Calculated properties

Q: What does LDA give for tetragonal ordered W0.5Mo0.5B [I41md, no. 109]?
A: The shear modulus is 223 GPa and the modulus of elasticity in tension is 555 GPa.

Task: estimate the r2SCAN result for monoclinic Ca2Ba3Si2N6 [C2/c, no. 15].
Answer: shear modulus 36 GPa and modulus of elasticity in tension 93 GPa

Q: What does r2SCAN give for MgCd2O3 [Cmc21]?
A: The shear modulus is 25 GPa and the modulus of elasticity in tension is 71 GPa.

Task: estimate the r2SCAN result for rhombohedral In2V2N [R-3m, no. 166].
Answer: shear modulus 47 GPa and modulus of elasticity in tension 124 GPa

Q: What does r2SCAN+rVV10 give for tetragonal Ni5BiS4 [P4/mmm, no. 123]?
A: The shear modulus is 51 GPa and the modulus of elasticity in tension is 134 GPa.

Task: estimate the r2SCAN result for Pd8InB [P-31m].
Answer: shear modulus 46 GPa and modulus of elasticity in tension 128 GPa

Task: estimate the r2SCAN result for Mg3Ga6Al4Sn3P16 [P-43n].
Answer: shear modulus 43 GPa and modulus of elasticity in tension 109 GPa

Task: estimate the r2SCAN+rVV10 result for rhombohedral NiZnF6 [R-3, no. 148].
Answer: shear modulus 39 GPa and modulus of elasticity in tension 95 GPa

Task: estimate the r2SCAN result for cubic Zn3Au [Pm-3n, no. 223].
Answer: shear modulus 33 GPa and modulus of elasticity in tension 89 GPa

Task: estimate the r2SCAN result for trigonal Zr3NiTe6 [P-31m, no. 162].
Answer: shear modulus 32 GPa and modulus of elasticity in tension 78 GPa

Q: What does r2SCAN+rVV10 give for monoclinic ordered Cd0.25Zn0.75P2 [C2, no. 5]?
A: The shear modulus is 42 GPa and the modulus of elasticity in tension is 106 GPa.

Task: estimate the r2SCAN+rVV10 result for Li2Ca3Mg2Al2N6 [P21/c].
Answer: shear modulus 92 GPa and modulus of elasticity in tension 219 GPa

Task: estimate the r2SCAN+rVV10 result for Sb7Te [R-3m].
Answer: shear modulus 17 GPa and modulus of elasticity in tension 45 GPa

Q: What does r2SCAN give for triclinic Ir4CuSr5O18 [P1, no. 1]?
A: The shear modulus is 29 GPa and the modulus of elasticity in tension is 74 GPa.

Task: estimate the r2SCAN+U result for triclinic Cu6Ge5O18S [P1, no. 1].
Answer: shear modulus 16 GPa and modulus of elasticity in tension 43 GPa

Q: What does r2SCAN+rVV10 give for tetragonal Ta5S2 [I4/mmm, no. 139]?
A: The shear modulus is 64 GPa and the modulus of elasticity in tension is 161 GPa.